Simulation summary

Within rev-vdW-DF2, loss of one I atom from adsorbed SiI3N(CH3)2 to the surface, forming SiI2N(CH3)2* and I*, on Si-terminated MoSi2(112) in the tetragonal phase is found to have a Si-I distance in the transition state (breaking bond) of 2.86 Å, a magnitude of the transition state's imaginary frequency (rigid slab) of 52 cm-1, a net Bader charge on the adsorbate in the transition state of -0.60 e and a zero-point correction to the forward barrier of -0.03 eV.
SiI3(ads) → SiI2(ads) + I(ads) on NiSi(111) with mixed Ni/Si termination was studied in rev-vdW-DF2, where its Si-I distance in the transition state (breaking bond) equals 3.20 Å, its magnitude of the transition state's imaginary frequency (rigid slab) equals 48 cm-1, its net Bader charge on the adsorbate in the transition state equals -0.23 e and its zero-point correction to the forward barrier equals -0.01 eV.
Within rev-vdW-DF2, the reaction SiICH2CHCH2* → SiCH2CHCH2* + I* on Si-terminated PtSi(011) (axes b < a < c) is found to have a Si-I distance in the transition state (breaking bond) of 3.04 Å, a magnitude of the transition state's imaginary frequency (rigid slab) of 53 cm-1, a net Bader charge on the adsorbate in the transition state of -0.88 e and a zero-point correction to the forward barrier of -0.03 eV.
the splitting of surface-bound SiI3N(C(CH3)(NCH3))(CH3) into surface-bound SiI2N(C(CH3)(NCH3))(CH3) and one I adatom on the CoSi2(111) slab terminated by silicon was studied in rev-vdW-DF2, where its Si-I distance in the transition state (breaking bond) equals 2.78 Å, its magnitude of the transition state's imaginary frequency (rigid slab) equals 36 cm-1, its net Bader charge on the adsorbate in the transition state equals -0.48 e and its zero-point correction to the forward barrier equals -0.01 eV.
SiCl3I(ads) → SiCl3(ads) + I(ads) on Si-terminated Mo3Si(110) was studied in rev-vdW-DF2 (remark: DFT didn't follow the whole path), where its Si-I distance in the transition state (breaking bond) equals 2.61 Å, its magnitude of the transition state's imaginary frequency (rigid slab) equals 68 cm-1, its net Bader charge on the adsorbate in the transition state equals -0.21 e and its zero-point correction to the forward barrier equals -0.02 eV.
Within rev-vdW-DF2, the dissociation of adsorbed SiCl2I2 into adsorbed SiCl2I and adsorbed I on the Si-terminated (021) surface of C49-TiSi2 (indexed with a < c < b) is found to have a Si-I distance in the transition state (breaking bond) of 2.82 Å, a magnitude of the transition state's imaginary frequency (rigid slab) of 22 cm-1, a net Bader charge on the adsorbate in the transition state of -0.37 e and a zero-point correction to the forward barrier of -0.01 eV.
Within rev-vdW-DF2, the reaction of adsorbed SiI with adsorbed H to give adsorbed HI and adsorbed Si on the Si-terminated (10-12) surface of TaSi2 (remark: the saddle is mainly another motion than the bond's breaking) is found to have a Si-I distance in the transition state (breaking bond) of 4.36 Å, a I-H distance in the transition state (forming bond) of 1.65 Å, a magnitude of the transition state's imaginary frequency (rigid slab) of 202 cm-1, a net Bader charge on the adsorbate in the transition state of -0.16 e and a zero-point correction to the forward barrier of -0.07 eV.
the decomposition of adsorbed SiCl2I2 to adsorbed SiCl2I and adsorbed I on silicon-terminated TiSi(210) (indexed with b < c < a) was studied in rev-vdW-DF2 (remark: the barrier may be too low, as DFT didn't follow the whole path; it probably has a faster way to split), where its Si-I distance in the transition state (breaking bond) equals 3.18 Å, its magnitude of the transition state's imaginary frequency (rigid slab) equals 15 cm-1, its net Bader charge on the adsorbate in the transition state equals -0.94 e and its zero-point correction to the forward barrier equals -0.01 eV.
SiH3I(ads) → SiH3(ads) + I(ads) on Si-terminated NbSi2(10-12) was studied in rev-vdW-DF2 (remark: it probably has a faster way to split), where its Si-I distance in the transition state (breaking bond) equals 2.69 Å, its magnitude of the transition state's imaginary frequency (rigid slab) equals 112 cm-1, its net Bader charge on the adsorbate in the transition state equals -0.11 e and its zero-point correction to the forward barrier equals -0.02 eV.
Within rev-vdW-DF2, the reaction SiIN(C(CH3)(NCH3))(CH3)* → SiN(C(CH3)(NCH3))(CH3)* + I* on Si-terminated NiSi2(111) is found to have a Si-I distance in the transition state (breaking bond) of 2.88 Å, a magnitude of the transition state's imaginary frequency (rigid slab) of 44 cm-1, a net Bader charge on the adsorbate in the transition state of -0.43 e and a zero-point correction to the forward barrier of -0.01 eV.
the SiF2I_ads → SiF2_ads + I_ads step on the Ru/Si-terminated surface of CsCl-type RuSi(110) was studied in rev-vdW-DF2, where its Si-I distance in the transition state (breaking bond) equals 3.17 Å, its magnitude of the transition state's imaginary frequency (rigid slab) equals 29 cm-1, its net Bader charge on the adsorbate in the transition state equals -0.01 e and its zero-point correction to the forward barrier equals -0.01 eV.
Within rev-vdW-DF2, I transfer from adsorbed cyclo[C(CH2CH3)(SiI)CHCHCHCH] to the Si-terminated IrSi(011) surface (indexed with b < a < c) to form adsorbed cyclo[C(CH2CH3)(Si)CHCHCHCH] (remark: the saddle has no imaginary mode on a rigid slab) is found to have a Si-I distance in the transition state (breaking bond) of 3.08 Å, a net Bader charge on the adsorbate in the transition state of -0.71 e and a zero-point correction to the forward barrier of 0.00 eV.